DFT results

## free-standing (001) slab of monoclinic (P21/c) ZrO$_2$ with 6 cation layers, bare
r2SCAN+rVV10 results
remark: not checked against measurements
spacing between cation layers 1 and 2 (counted from the surface, mean of both faces): 2.658 Å
spacing between cation layers 2 and 3 (counted from the surface, mean of both faces): 2.651 Å
spacing between cation layers 3 and 4 (counted from the surface, mean of both faces): 2.646 Å

## unsupported 6-cation-layer Hf$_{0.5}$Zr$_{0.5}$O$_2$ (110) slab cleaved from the tetragonal P42/nmc phase, indexed on a 3.6 × 3.6 × 5.2 Å cell, Hf and Zr in alternate planes, with 1 H2O taken up on each face per 26 Å² cell
r2SCAN+rVV10 results
remark: not checked against measurements; it may have no barrier to the lower form; only metastable
spacing between cation layers 1 and 2 (counted from the surface, mean of both faces): 2.560 Å
spacing between cation layers 2 and 3 (counted from the surface, mean of both faces): 2.518 Å
spacing between cation layers 3 and 4 (counted from the surface, mean of both faces): 2.570 Å

## unsupported 6-cation-layer (010) slab cleaved from ferroelectric o-HfO$_2$ (Pca21), polar axis c, with 2 × (O added as a peroxide) on each face per 26 Å² cell
r2SCAN+rVV10 results
remark: not checked against measurements
spacing between cation layers 1 and 2 (counted from the face with the higher vacuum level): 2.341 Å
spacing between cation layers 2 and 3 (counted from the face with the higher vacuum level): 2.684 Å
spacing between cation layers 3 and 4 (counted from the face with the higher vacuum level): 2.335 Å
spacing between cation layers 4 and 5 (counted from the face with the higher vacuum level): 2.674 Å
spacing between cation layers 5 and 6 (counted from the face with the higher vacuum level): 2.424 Å

## unsupported orthorhombic GeO$_2$(001) film (α-PbO$_2$ type, Pbcn, 8 cation layers), indexed on a 4.3 × 5.3 × 4.8 Å cell, bare
r2SCAN+rVV10 results
remark: not checked against measurements
spacing between cation layers 1 and 2 (counted from the surface, mean of both faces): 2.433 Å
spacing between cation layers 2 and 3 (counted from the surface, mean of both faces): 2.402 Å
spacing between cation layers 3 and 4 (counted from the surface, mean of both faces): 2.382 Å
spacing between cation layers 4 and 5 (counted from the surface, mean of both faces): 2.389 Å

## free-standing SnO$_2$ in the rutile structure (P42/mnm, (101) slab, thickness = 6 cation layers), in-plane lattice relaxed, with areas as cut, bare
r2SCAN+rVV10 results
remark: not checked against measurements
spacing between cation layers 1 and 2 (counted from the surface, mean of both faces): 2.638 Å
spacing between cation layers 2 and 3 (counted from the surface, mean of both faces): 2.696 Å
spacing between cation layers 3 and 4 (counted from the surface, mean of both faces): 2.676 Å

## substrate-free ultrathin film of anatase-type TiO$_2$ (parent space group I41/amd, (101) orientation, 6 cation layers), bare
r2SCAN+rVV10 results
remark: not checked against measurements
spacing between cation layers 1 and 2 (counted from the surface, mean of both faces): 3.519 Å
spacing between cation layers 2 and 3 (counted from the surface, mean of both faces): 3.498 Å
spacing between cation layers 3 and 4 (counted from the surface, mean of both faces): 3.498 Å

## freestanding ZnO thin film with (11-20) orientation and 10 cation layers derived from the wurtzite structure (P63mc), in-plane lattice relaxed, with areas as cut, bare
r2SCAN+rVV10 results
remark: not checked against measurements
spacing between cation layers 1 and 2 (counted from the surface, mean of both faces): 1.325 Å
spacing between cation layers 2 and 3 (counted from the surface, mean of both faces): 1.683 Å
spacing between cation layers 3 and 4 (counted from the surface, mean of both faces): 1.578 Å
spacing between cation layers 4 and 5 (counted from the surface, mean of both faces): 1.626 Å
spacing between cation layers 5 and 6 (counted from the surface, mean of both faces): 1.595 Å

## freestanding GaN thin film with (11-20) orientation and 10 cation layers derived from the wurtzite structure (P63mc), with 1 NH3 taken up on each face per 29 Å² cell
r2SCAN+rVV10 results
remark: not checked against measurements
spacing between cation layers 1 and 2 (counted from the surface, mean of both faces): 1.497 Å
spacing between cation layers 2 and 3 (counted from the surface, mean of both faces): 1.615 Å
spacing between cation layers 3 and 4 (counted from the surface, mean of both faces): 1.584 Å
spacing between cation layers 4 and 5 (counted from the surface, mean of both faces): 1.593 Å
spacing between cation layers 5 and 6 (counted from the surface, mean of both faces): 1.589 Å

## a free-standing (100) film of 8 cation layers cut from rock salt (Fm-3m) MgO, 2×2 cell, with 1 H2O taken up on each face per 35 Å² cell
r2SCAN+rVV10 results
remark: not checked against measurements
spacing between cation layers 1 and 2 (counted from the surface, mean of both faces): 2.081 Å
spacing between cation layers 2 and 3 (counted from the surface, mean of both faces): 2.100 Å
spacing between cation layers 3 and 4 (counted from the surface, mean of both faces): 2.092 Å
spacing between cation layers 4 and 5 (counted from the surface, mean of both faces): 2.096 Å

## a free-standing (0001) film of 4 cation layers cut from hexagonal (P-3m1) La2O3, indexed on a 3.9 × 3.9 × 6.1 Å cell, bare
r2SCAN+rVV10 results
remark: not checked against measurements
spacing between cation layers 1 and 2 (counted from the surface, mean of both faces): 2.988 Å
spacing between cation layers 2 and 3 (counted from the surface, mean of both faces): 3.099 Å